DFT results

GGA-PBEsol run on CuAl2O4 (space group No. 111) finished: density = 3.692 g/cc, mean NN distance = 1.805 Å, unit cell dimension a = 4.251 Å, cell parameter along the c axis = 4.519 Å, mean distance between the copper site and the 4 closest atoms = 1.967 Å [lab value: CuAl2O4 (Fd-3m): density = 4532 kg/m³ (293 K)]